First-principles data

Q: What does r²SCAN with HSE06 band edges give for interstitial Pd in zinc-blende GaAs (F-43m) (with the pure elements as reservoirs) (remark: a lower state may be missing; not checked against measurements)?
A: The formation energy with Fermi level in mid gap is 1.33 eV and the most stable charge with Fermi level in mid gap is 0.00 e.

Q: What does LDA give for polar Pca2₁ orthorhombic ZrO₂ ((001) thin film, +1% biaxial misfit strain, collective polarization reversal with O²⁻ moving across the cation layers, via space group Pbcm) (remark: the same calculation in r2SCAN+rVV10 missed its lab check; real films switch at far lower fields)?
A: The intrinsic coercive field from the path's steepest slope (forward) is 14.0 MV/cm and the intrinsic coercive field from the path's steepest slope (backward) is 14.0 MV/cm.

Q: What does PBE0-D3(BJ)//ωB97X-D3(BJ) give for the gas-phase reaction HfCl4 + Si(OH)2(OSiH3)2 → Hf(OSi(OH)(OSiH3)2)Cl3 + HCl (second reactant: a molecular model of a geminal silanol; surface modeled: silica) (remark: not checked against measurements; the new group bends back onto the metal, which a surface may not allow)?
A: The reaction enthalpy at 298 K is -11.7 kJ/mol.

Q: What does scalar-relativistic CCSD(T) give for an isolated system of one neutral molybdenum atom and one neutral lanthanum atom (lowest state found, referenced to the free atoms) (remark: not checked against measurements)?
A: The interaction energy (0.8 Å apart) is 646.0 eV, the interaction energy (1 Å apart) is 262.8 eV, the interaction energy (1.1 Å apart) is 166.9 eV, the interaction energy (1.2 Å apart) is 106.6 eV, the interaction energy (1.3 Å apart) is 67.35 eV and the interaction energy (1.4 Å apart) is 41.31 eV.

Task: estimate the rev-vdW-DF2//r²SCAN+rVV10 result for H/TiN(100) with 16.8 H atoms nm⁻² adsorbed on the originally clean surface (surface area of 0.71 nm² per cell) (remark: a rebuilt layer, which a real surface needn't reach).
Answer: work function 3.73 eV and change in work function from the unmodified surface 0.54 eV

Task: estimate the B3LYP-D4/C-PCM with no outer waters result for aqueous [Ru(C2O4)2(H2O)2]⁻ (octahedral, doublet, ligand bound by 4 carboxyl O; ligand, in any protonation state: oxalate).
Answer: highest harmonic wavenumber 3790 cm-1

Q: What does PBEsol + Landauer transport give for silicon at the Σ11 [11̄0](113) symmetrical tilt grain boundary in body-centered cubic molybdenum (substitutional solute on the Mo site, 1.01 atoms nm⁻²) (remark: the same calculation in r2SCAN missed its lab check on pure metals' clean boundaries; may not be converged)?
A: The specific resistance added to the clean boundary's is 0.028 fΩ m², the specific resistance is 0.845 fΩ m², the mean electron reflection probability is 51.6 % and the Landauer conductance per area is 0.6104 ×10¹⁵ S/m².

Q: What does ωB97M-V//r²SCAN+rVV10 give for the reaction O-H* + HfCp2Cl2 → O-Hf(C5H5)Cl2* + CpH (HfCp2Cl2 = dichlorobis(cyclopentadienyl)hafnium) at a full inhibitor layer of (dimethylamino)trimethylsilane (bound by SiMe3(NMe2) + H* → SiC3H9* + C2H7N; 2.8 per nm²) on amorphous SiO2 with 4.1 OH per nm² (1.45 nm² cell) (remark: not checked against measurements; a spectator ligand has slipped on or left its metal; one patch of a glass that a learned potential made; the slab has a lower form)?
A: The reaction energy (from the separated reactants to the adsorbed products) is 2.86 eV.

Q: What does r²SCAN+rVV10 give for tetragonal (P42/nmc) ZrO2 with Ba on 3.12% of the cation sites and compensating vacancies on 1.56% of the O sites (clamped to the polar phase's (111) plane at +2% biaxial strain, in its own lowest orientation, one quasi-random Zr31BaO63 cell) (remark: the tetragonal cell is distorted, and is tetragonal only on average)?
A: The effective coordination number of Ba is 8.0, the mean bond length of Ba is 2.628 Å, the effective coordination number of Zr is 6.5, the mean bond length of Zr is 2.153 Å, the effective coordination number of O is 3.3 and the mean bond length of O is 2.156 Å.

Q: What does r²SCAN + Boltzmann transport give for BeAu₂ (I4/mmm) (remark: this method missed its lab check)?
A: The phonon-limited resistivity at 673 K (along a) is 19.5 μΩ cm, the phonon-limited resistivity at 673 K (along c) is 19.3 μΩ cm and the phonon-limited resistivity at 673 K (averaged over directions) is 19.4 μΩ cm.

Q: What does r²SCAN + defect scattering theory give for antisite Si on the Mo sublattice in Mo₅Si₃ (I4/mcm) (Mo 4b site) (remark: not checked against measurements)?
A: The residual resistivity in the dilute limit (averaged over directions) is 25.6 μΩ cm per at.%, the residual resistivity in the dilute limit (along a) is 22.6 μΩ cm per at.% and the residual resistivity in the dilute limit (along c) is 31.5 μΩ cm per at.%.

Q: What does ωB97M-V//ωB97X-D3(BJ) give for the gas-phase ion-pair formation e⁻ + IrO2H2 → IrO2H⁺ + H⁻ + e⁻ (remark: not checked against measurements)?
A: The thermochemical threshold energy at 0 K is 12.03 eV.

Q: What does PBEsol give for the band of the antisymmetric C-H stretch of CH3 bonded to N (the lower in wavenumber of 2 such; 5 modes per cell) at the reacting site after the step Si-H* + Hf(NEtMe)4 → Si-Hf(NEtMe)3* + HNEtMe on H-terminated Si(100)-(2×1) (one H per dimer atom) (in-plane cell area of 1.2 nm²) (remark: not checked against measurements; the product may have lower forms; rough, from few k-points)?
A: The infrared intensity (per cell, summed over both in-plane directions) is 180 km/mol.

Task: estimate the PBEsol result for rutile TiO₂ with 2 Al_Ti and 1 V_O per 8-f.u. cell (film orientation: (110), biaxial strain: -1%, space group: Cm, configuration: lowest in energy found, axes: ideal rutile with a ≤ b, conditions: single domain, 0 K, fixed strain) (remark: the same calculation in r2SCAN+rVV10 missed its lab check; the cell is polar, so this may be a frozen ferroelectric's response; undoped rutile TiO2 comes out much too soft).
Answer: lowest principal static permittivity 24.2, middle principal static permittivity 25.2 and highest principal static permittivity 51.5

Task: estimate the B2GP-PLYP-D3(BJ)//ωB97X-D3(BJ) result for the gas-phase dissociation HfH2Cl2 → HfH2Cl + Cl (remark: not checked against measurements).
Answer: bond dissociation energy at 0 K 5.55 eV

Task: estimate the HSE06 result for F on O's site in amorphous In-Zn oxide (In:Zn = 1:5) (at an O site originally bonded to Zn at 1.96 Å, Zn at 1.99 Å, Zn at 2.01 Å, Zn at 2.09 Å) (remark: a learned potential made the glass; not checked against measurements; one site in one model; includes a lasting rearrangement of the glass).
Answer: transition level below conduction band (+1/-1) -0.99 eV

Task: estimate the r²SCAN+rVV10 on rescaled rev-vdW-DF2 geometries result for B in place of one Si atom 5.0 Å below the Si/Ti-terminated TiSi(210) surface (axes b < c < a) (remark: the same calculation in rev-vdW-DF2 missed its lab check on pure metals).
Answer: substitution energy (B taken from gaseous BH3 minus 3/2 H2, Si returned to solid Si) -0.51 eV

Q: What does PBE0-D3(BJ)/SMD//B3LYP-D4 with no outer waters give for the aqueous equilibrium [NiF3(H2O)3]⁻ + F⁻ ⇌ [NiF4(H2O)2]²⁻ + H2O (remark: the same calculation in ωB97M-V/SMD missed its lab check; the method's mean absolute error on like measurements is 8.8 log units; a species may have a lower form)?
A: The log10 of the binding constant at 25 °C is 6.2.

Task: estimate the r2SCAN result for an O atom (bonded to 2 In and 1 Ga; 3.82 Å from the defect) at an O vacancy holding one H (charge -1; as H on metal; the missing O was bonded to 2 In and 2 Zn; nearest metals In at 1.5 Å, In at 2.1 Å, Zn at 2.5 Å, Zn at 2.6 Å and Ga at 3.9 Å) in amorphous InGaZnO₄ with a low mass density of 5.24 g cm⁻³ (remark: not checked against measurements; a learned potential made the glass; metals trap two of the electrons, and in HSE06 such forms are almost never as stable as charge +1; without the cell's charged background, about 0.2 eV higher per unit of positive charge; with the core hole its sign may differ).
Answer: initial-state O 1s binding-energy shift (relative to its element's mean in the defect-free film) -0.20 eV and initial-state O 1s binding-energy shift (relative to the same atom without the defect) -0.03 eV

Task: estimate the scalar-relativistic r²SCAN result for an isolated system of one neutral germanium atom and one neutral zirconium atom (lowest state found, referenced to the free atoms) (remark: not checked against measurements; r2SCAN's free Zr atom has a configuration that isn't the lowest in CCSD(T)).
Answer: interaction energy (1 Å apart) 148.9 eV, interaction energy (1.1 Å apart) 97.26 eV, interaction energy (1.2 Å apart) 63.58 eV, interaction energy (1.3 Å apart) 41.20 eV, interaction energy (1.4 Å apart) 26.38 eV and interaction energy (1.5 Å apart) 16.62 eV

Q: What does harmonic transition-state theory on r²SCAN+rVV10//rev-vdW-DF2 give for the reaction RuCl4* → RuCl3* + Cl* on Al-terminated RuAl(100) (remark: the same calculation in rev-vdW-DF2 missed its lab check on barriers; a bond is so stretched that an adsorbate may be little more than its pieces; may be bound too weakly, as this method favours another spin)?
A: The log10 of the backward rate constant in s⁻¹ (300 °C, per site at unit coverages) is 6.8.

Q: What does rev-vdW-DF2//r²SCAN+rVV10 give for the reaction SiPh(OMe)3 → SiPh(OMe)2* + OMe* (SiPh(OMe)3 = trimethoxy(phenyl)silane) on bare copper(111) (A = 1.48 nm² per cell) (remark: r2SCAN+rVV10 missed its lab check on barriers)?
A: The activation barrier (from the adsorbed state) is 1.09 eV and the transition-state energy (relative to the separated reactants) is 0.24 eV.

Q: What does a collision-limit estimate on CCSD(T)//PBE0-D3(BJ) give for the gas-phase reaction MoO2Et2 → MoO2Et + Et (remark: not checked against measurements)?
A: The log10 of an upper bound on the high-pressure rate constant in s⁻¹ (200 °C) is -9.8, the log10 of an upper bound on the high-pressure rate constant in s⁻¹ (300 °C) is -4.7 and the log10 of an upper bound on the high-pressure rate constant in s⁻¹ (400 °C) is -1.1.

Q: What does PBEsol give for Cl substituting for Mo at the coincidence interface of tetragonal MoSi2(110) with β-Si3N4(0001) (one solute atom per 0.53 nm², matched at 3:1 surface cells, rotated by 29.9°, Si3N4 strained by 3.1% and 2.8%) (remark: the same calculation in r2SCAN missed its lab check; an idealized interface, with no sites tried inside the Si3N4; the fracture surfaces are metastable)?
A: The Rice-Wang change in the work of separation per solute atom (negative if embrittling) (solute on the MoSi2 fracture surface) is -1.23 eV.